DFT results

Crystal, Space group, System, Functional, Result
tetragonal Ti₅Zn₄Al(110) surface, "P4/mmm, #123", slab thickness = 4.0 Å, DFT-PBEsol, work function 4.0 eV
orthorhombic Ag₃TaSe₂Te₂, "Cmm2, #35", "neutral tellurium vacancy defect, 32-atom supercell", DFT-r2SCAN, mean outward shift of the defect site's first shell of neighbours -0.630 Å; largest shift of a host atom 0.945 Å
orthorhombic BaGa₂Ge₂(010) surface, "Cmcm, #63", slab thickness = 10.7 Å, DFT-PBEsol, surface energy 0.7 J/m²
orthorhombic MgRh₂Si(001) surface, "Cmcm, #63", slab thickness = 17.5 Å, DFT-r2SCAN, mean distance to the nearest neighbour 2.440 Å; distance between the film's outermost nuclei 16.68 Å; shortest distance between two atoms 2.272 Å
Zr6AuAg, Pm-3, "Ni substituting for Ag, 1 in 4", PET-OMat-S (machine-learned potential), substitution energy -0.1 eV
monoclinic Sc₂Pd₅Au₅, "C2/m, #12", "substitutional copper impurity at the gold site (next to 4 Au, 6 Pd and 2 Sc), sublattice concentration 1/15", DFT-HSE06, density of states within about 0.4 eV of the Fermi level 0.249 states/eV per atom
monoclinic Hf₃AuGa₃, "C2/m, #12", -, DFT-r2SCAN, formation energy -0.6 eV per atom
tetragonal ZrNiGe, "P4/nmm, #129", -, DFT-PBEsol, volume 15 Å³ per atom